Calculations on the band of the O-H stretch of weakly hydrogen-bonded OH bonded to Si (the higher in wavenumber of 2 such; 3 modes per cell) at the reacting site before the step O-H* + MoCl5 → O-MoCl4* + HCl on α-cristobalite SiO2(101) with a single-silanol density of 4.9 nm⁻² (1.6 nm² cell) with GGA-PBEsol (remark: not checked against measurements; rough, from few k-points) yield an infrared intensity (per cell, summed over both in-plane directions) of 1200 km/mol.
With RPBE//rev-vdW-DF2, we obtain for the reaction CH3CH2I* → C2H5* + I* on Mo(110) precovered with 1.7 C6H6 per nm² (1.75 nm² cell) (remark: the clean surface's cell may differ in width; further bonds break past the saddle) an energy of the transition state less that on the clean surface, both relative to the gas of 0.15 eV.
Calculations on Si on Hf's site next to Si on Hf's site in HfO2 (space group Pca21) (charge +1, spin 1/2, about C1 symmetry, nucleus: Hf with 7 O at 2.03 to 2.29 Å, 3.71 Å from the atom with the most spin) with HSE06 (remark: a lower, rearranged state exists; the electron may be partly the host's own; the isotropic part lacks core polarization) yield an isotropic ¹⁷⁷Hf hyperfine coupling a of -4.25 MHz and an axial ¹⁷⁷Hf hyperfine coupling b (A∥ = a + 2b) of -0.12 MHz.
With LAK on r²SCAN geometries, we obtain for a Zn atom (neighbours O at 1.92, 1.92 and 2.06 Å; H at 1.72 Å; nearest metal In at 2.80 Å; 1.72 Å from the defect) at an O vacancy with one H 2.2 Å away (charge -1; as H on metal; the missing O was bonded to 2 In and 1 Ga; the metals nearest to the vacant site are In at 1.4 Å, In at 1.9 Å, Ga at 2.9 Å, Zn at 3.0 Å and Ga at 3.1 Å) in a-InGaZnO4 at a low density of 5.53 g/cm³ (remark: such values missed their lab check; a learned potential made the glass; it may ionize in a larger cell; metals trap two of the electrons, and in HSE06 such forms are almost never as stable as charge +1) a quadrupole coupling C_Q of ⁶⁷Zn of -27.8 MHz and a field-gradient asymmetry η of 0.62.
Calculations on a surface O atom (bonded to H and 3 Al; 0.1 Å below the adsorbate-free surface's top heavy atom) beside the adsorbed product of the step H2 → H* + H* (H2 dissociates at a bond to H) on bare (0001) surface of α-Al2O3 (coverage 0.73 per nm²) with r²SCAN on r²SCAN+rVV10 geometries (remark: the product may have lower forms) yield a Bader charge of O (ground state) of -1.54 e and a Bader charge of O (with the core hole, counting its charge) of -0.94 e.
With r²SCAN+rVV10, we obtain for a single Si atom on a pristine freestanding 1H-WS2 monolayer (remark: not checked against measurements) a further energy gain over its best ordinary site (at a site where it displaces an atom of the sheet, at coarser settings) of 0.84 eV.